Simulation summary

Calculations on Si solute at the fcc Rh Σ3 (112)[1-10] STGB (sitting substitutionally on Rh positions, solute excess counted as 2.83 solute atoms per nm²) with DFT (r2SCAN) yield a shortest Si-Rh contact of 2.51 Å, a q_Bader(Si solute) of 0.75 e and a grain boundary expansion relative to the clean boundary, measured along the boundary normal of -0.05 Å.